KTlGeTe2S in C2/m by r2SCAN+rVV10 → S quadrupolar coupling magnitude 25.0 MHz, highest NQR transition frequency for S 12.9 MHz
VFe3 in Fm-3m by r2SCAN with spin–orbit coupling → spin-only saturation magnetization μ₀M_s 1.32 T
C$_5$H$_3$N$_3$O$_2$ in P2$_1$/c, monoclinic by HSE → theoretical minimum direct band gap 4.11 eV, theoretical fundamental gap including spin–orbit effects 4.11 eV
V3CoNi2 in P4/mmm by r²SCAN → Im ε$_{inter}$ at ħω = 3 eV 23, Im ε$_{inter}$ at ħω = 5 eV 9.7
AgCuK$_4$Sb$_2$ in C2/m, monoclinic by r2SCAN+rVV10 → enthalpy of formation -0.43 eV atom⁻¹
KSbTl$_2$ in Cmcm, orthorhombic by r2SCAN+rVV10 → cell volume per atom 33.7 Å³ per atom
BaInPd$_2$Si in P4/nmm, tetragonal by r²SCAN → enthalpy of formation -0.70 eV atom⁻¹
NiPPt in Pmn2$_1$, orthorhombic by r²SCAN → V$_{zz}$ at the Ni nucleus -1.17 ×10²¹ V/m², electric field gradient asymmetry η at the nickel nucleus 0.31, Ni quadrupolar coupling magnitude 4.60 MHz, highest NQR transition frequency for Ni 2.34 MHz, V$_{zz}$ at the P nucleus -1.51 ×10²¹ V/m², electric field gradient asymmetry η at the phosphorus nucleus 0.03
CaRh$_4$Sb$_{12}$ in Im$\bar{3}$, cubic by r²SCAN → absorption cross section per unit volume of a small sphere in water from 400 to 700 nm 8.2 μm²/μm³, absorption cross section per unit volume of a small sphere in water from 700 to 1350 nm 2.3 μm²/μm³
Cl$_6$CsNaNb in P$\bar{3}$1c, trigonal by r2SCAN+rVV10 → magnetization 0.039 T
CoSc$_2$Zr in Pnma, orthorhombic by r²SCAN → average imaginary part of the interband relative permittivity (800–2500 nm) 34
La2TiVO6 in P21/c by r2SCAN+U → n-type DOS effective mass 3.4 m₀, CB effective density of states at 300 K 1.6e+20 per cm³, gap to the next-higher conduction band in the same spin channel 0.04 eV, effective mass (holes) 5.9 m₀, m*$_{DOS}$,h 7.5 m₀, hole effective density of states (Nv) at 300 K 5.2e+20 per cm³